rev-vdW-DF2 predicts that SiH-covered Si/Ti-terminated C54-TiSi2(131) (a < b < c setting) (1.11 nm² cell) (remark: at best metastable in rev-vdW-DF2) has a work function (10.9 per nm²) of 4.46 eV and a mean Bader charge per adsorbate (10.9 per nm²) of -0.13 e.
rev-vdW-DF2 predicts that RuAl(110) slab with Al/Ru termination and a NH adsorbate layer (1.01 nm² cell) (remark: the surface itself rearranges) has a work function (13.8 per nm²) of 2.90 eV, a mean Bader charge per adsorbate (13.8 per nm²) of -1.09 e, a work function (15.8 per nm²) of 3.62 eV and a mean Bader charge per adsorbate (15.8 per nm²) of -1.17 e.
RPBE on rescaled r2SCAN geometries gives a freestanding nanowire (growth direction [110], diameter 0.63 nm) of Rh (space group Fm-3m) (6 atoms per repeat) (remark: this method missed its lab check on elements' work functions) a work function of 4.49 eV.
r2SCAN+rVV10 predicts that pseudomorphic Os/Ir(100) (1 monolayer) has a work function of 5.62 eV, a shortest distance from the first layer to substrate Ir of 2.62 Å, a Bader charge per atom of the first layer of 0.08 e, a magnitude of the top layer's Hirshfeld spin moment per atom of 0.00 μB and a top layer's d-band centre relative to the Fermi level of -1.65 eV.
PBEsol on rescaled r2SCAN geometries predicts that a freestanding nanowire (growth direction [111], diameter 0.56 nm) of Au (space group Fm-3m) (10 atoms per repeat) (remark: this method missed its lab check on elements' work functions; partly reconstructed from the ideal cut) has a work function of 5.24 eV.
PBEsol on rescaled r2SCAN geometries gives an isolated 1.02 nm thick (100) slab of Al3Sc (space group Pm-3m) (5 atomic layers, both faces Al-terminated) (remark: this method missed its lab check on elements' work functions) a work function of 4.38 eV.
rev-vdW-DF2 gives an adlayer of atomic F on Si-terminated MnP-type RhSi(011) (axes b < a < c) (1.58 nm² cell) (remark: the surface itself rearranges; at best metastable in rev-vdW-DF2; lies above a mixture of thinner and denser layers in rev-vdW-DF2; may be far too high, as forms that rebuild the surface were set aside) a work function (13.9 per nm²) of 6.98 eV, a mean Bader charge per adsorbate (13.9 per nm²) of -0.83 e, a work function (15.2 per nm²) of 7.19 eV and a mean Bader charge per adsorbate (15.2 per nm²) of -0.82 e.
rev-vdW-DF2 gives an adlayer of CH3C on Co/Si-terminated CoSi2(110) (1.21 nm² cell) a work function (6.6 per nm²) of 3.86 eV and a mean Bader charge per adsorbate (6.6 per nm²) of -1.55 e.
r2SCAN+rVV10 predicts that pseudomorphic Rh/Pt(110) (3 monolayers) (remark: the slab's magnetism may be an artefact) has a work function of 4.62 eV, a shortest distance from the first layer to substrate Pt of 2.70 Å, a Bader charge per atom of the first layer of 0.15 e, a magnitude of the top layer's Hirshfeld spin moment per atom of 1.12 μB and a top layer's d-band centre relative to the Fermi level of -1.84 eV.
r2SCAN+rVV10 predicts that pseudomorphic Pt/θ-TaN(0001) with a clean, Ta-terminated substrate (2 monolayers) (remark: the slab's magnetism may be an artefact) has a work function of 5.82 eV, a shortest distance from the first layer to substrate Ta of 2.70 Å, a Bader charge per atom of the first layer of -0.49 e, a magnitude of the top layer's Hirshfeld spin moment per atom of 0.00 μB and a top layer's d-band centre relative to the Fermi level of -1.83 eV.
rev-vdW-DF2 gives CHC-covered Si-terminated PtSi(011) (cell axes b < a < c) (1.58 nm² cell) (remark: the surface itself rearranges; at best metastable in rev-vdW-DF2; a forced packing, past saturation) a work function (11.4 per nm²) of 3.04 eV and a mean Bader charge per adsorbate (11.4 per nm²) of -0.75 e.
rev-vdW-DF2 predicts that an adlayer of CoCp on Al/Co-terminated CoAl(110) (0.91 nm² cell) (remark: the program warned about an electronic state) has a work function (2.2 per nm²) of 4.30 eV and a mean Bader charge per adsorbate (2.2 per nm²) of -0.50 e.
r²SCAN gives an isolated 3.04 nm thick (110) slab of NiAl (space group Pm-3m) (15 atomic layers, with 8.6 H atoms/nm² adsorbed in an ordered layer on the top face) (remark: this method missed its lab check on elements' work functions) a work function (mean of the top and bottom faces) of 4.60 eV.
rev-vdW-DF2 predicts that an adlayer of atomic Si on Si-terminated IrSi(011) (axes b < a < c) (1.57 nm² cell) (remark: at best metastable in rev-vdW-DF2) has a work function (15.3 per nm²) of 4.74 eV, a mean Bader charge per adsorbate (15.3 per nm²) of 0.17 e, a work function (17.8 per nm²) of 4.90 eV and a mean Bader charge per adsorbate (17.8 per nm²) of 0.19 e.
rev-vdW-DF2 predicts that tetragonal WSi2(112) slab with Si termination and a N(CH3)2 adsorbate layer (1.24 nm² cell) has a work function (3.2 per nm²) of 3.76 eV, a mean Bader charge per adsorbate (3.2 per nm²) of -0.75 e, a work function (4.0 per nm²) of 3.69 eV, a mean Bader charge per adsorbate (4.0 per nm²) of -0.75 e, a work function (4.8 per nm²) of 3.66 eV and a mean Bader charge per adsorbate (4.8 per nm²) of -0.75 e.
r2SCAN+rVV10 predicts that pseudomorphic Cu on Pd(110) (1 monolayer) (remark: the program warned about an electronic state; the slab's magnetism may be an artefact) has a work function of 4.75 eV, a shortest distance from the first layer to substrate Pd of 2.51 Å, a Bader charge per atom of the first layer of 0.20 e, a magnitude of the top layer's Hirshfeld spin moment per atom of 0.05 μB and a top layer's d-band centre relative to the Fermi level of -1.73 eV.